{"formula": "diffusion of the Ru self-interstitial in bulk RuAl", "xc": "RPBE", "remark": "the same calculation in r2SCAN missed its lab check", "migration activation energy [eV]": 0.06}
{"formula": "the reaction SiH2I* → SiH2* + I* on Cu(111)", "xc": "rev-vdW-DF2", "remark": "this method missed its lab check", "activation barrier relative to the adsorbed reactant [eV]": 0.00}
{"formula": "polar orthorhombic (Pca21) ZrO2 with La on 3.12% of the cation sites and Ta on 3.12% of the cation sites", "case": "stress-free, one quasi-random Zr30LaTaO64 cell, uniform polarization reversal with the polar and spacer layers swapping roles", "xc": "r2SCAN+rVV10", "average anion displacement relative to the cations [Å]": 0.570, "effective charge per anion over the polarization reversal path [e]": -1.97}
{"formula": "As in place of one Ti atom 4.2 Å below the Al-terminated γ-TiAl(110) surface", "case": "indices of the four-atom cell", "xc": "RPBE on rescaled rev-vdW-DF2 geometries", "remark": "the same calculation in rev-vdW-DF2 missed its lab check on pure metals", "formation energy of substitutional As at the Ti site relative to AsH₃(g) − 3/2 H₂(g) and Ti(s) [eV]": -0.22}
{"formula": "wurtzite CoO(0001) with 5.7 bridging OH per nm² (a model of native cobalt oxide)", "case": "reaction [C2H3O2]* + Hf(NMe2)4 → NMe2* + [C2H3O2]Hf(NMe2)3* (Hf(NMe2)4 = tetrakis(dimethylamido)hafnium) at a full inhibitor layer of acetic acid (bound by AcOH + OH* → C2H3O2* + H2O; 5.7 per nm²), less one molecule per cell,, 1.40 nm² supercell", "xc": "rev-vdW-DF2//r2SCAN+rVV10", "remark": "not checked against measurements; other bonds change too; this method nearly closes the oxide's gap", "reaction energy before product desorption, relative to the separated reactants [eV]": 0.28}
{"formula": "Si(001)-(2×1) with spectator H adatoms and a single As atom buried directly below the reaction site", "case": "reaction SiHCl3(g) → SiHCl2* + Cl* (dissociative adsorption) at the two atoms of one dimer (bare Si and bare Si), 2.36 nm² surface cell", "xc": "transition-state theory on rev-vdW-DF2//r2SCAN+rVV10", "remark": "r2SCAN+rVV10 missed its lab check on barriers", "log k (base 10, s⁻¹) referenced to the adsorbed state, T = 800 °C": 10.1, "log k (base 10, s⁻¹) referenced to the adsorbed state, T = 1000 °C": 10.3}
{"formula": "bare W(110)", "case": "surface W atom (bonded to 10 W, and to Cl and Ti of the adsorbate; level with the adsorbate-free surface's top heavy atom; one of 4 alike) beside reacted TiCl4 (split into Cl2Ti (on W) and 2 × Cl (on W)), coverage 0.88 per nm²", "xc": "r2SCAN on r2SCAN+rVV10 geometries", "remark": "other products may be lower", "W Bader charge (ground state) [e]": -0.03, "W Bader charge (core-hole state, incl. hole charge) [e]": -0.61, "max–min spread in initial-state W 4f7/2 chemical shifts among like atoms [eV]": 0.35}
{"formula": "α-Al₂O₃", "case": "Te-for-O substitution, charge 0, atom: Al with 5 O at 1.76 to 2.25 Å and 1 Te at 2.36 Å, 2.4 Å from the defect", "xc": "HSE06 ΔSCF on r2SCAN geometries", "remark": "such values missed their lab check, which had only other elements", "EB(Al 2p) − EB(Al 2p, perfect crystal) [eV]": -0.56}
{"formula": "an isolated pair of neutral Ne and Br atoms", "case": "lowest electronic state found, relative to the separate atoms", "xc": "scalar-relativistic LDA", "remark": "not checked against measurements", "E_int at R = 2.8 Å [eV]": -0.049}
{"formula": "amorphous Ta₂O₅ with 4.7×10¹⁴ OH/cm²", "case": "reaction O-H* + HfCpCl3 → O-HfCl3* + CpH (HfCpCl3 = trichloro(cyclopentadienyl)hafnium), 1.27 nm² supercell", "xc": "r2SCAN+rVV10", "remark": "one patch of a glass that a learned potential made; other bonds change too; the slab has a lower form", "transition-state Bader charge of the reacting H atom [e]": 0.42, "transition-state Bader charge of the reacting Hf atom [e]": 2.54}
{"formula": "Pca2₁ Hf₀.₅Zr₀.₅O₂ with 9.38% Pb on cation sites, compensated by vacancies on 4.69% of O sites", "case": "no applied stress, random alloy modelled by one Zr₁₅Hf₁₄Pb₃O₆₁ SQS, single-domain, axis convention: 1 the longest axis, 3 parallel to P on the fluorite-referenced branch", "xc": "r2SCAN meta-GGA", "remark": "not checked against measurements", "stiffness coefficient C44 [GPa]": 76, "stiffness coefficient C55 [GPa]": 63, "stiffness coefficient C66 [GPa]": 86}
{"formula": "amorphous SiO₂ with free OH at a surface density of 1.4 groups/nm²", "case": "one impact of a neutral 5 eV H atom, incident along the normal, aimed at a point 0.1 Å from the highest Si atom, on a line that passes 1.28 Å from O at the top and 1.96 Å from H 0.1 Å above the top, slab at 0 K, at the moment of the greatest force on the projectile", "xc": "PBEsol on r2SCAN geometries", "remark": "not checked against measurements; one trajectory, not a mean; a learned potential made the glass", "potential energy relative to the slab at rest and the projectile at infinity [eV]": 4.21}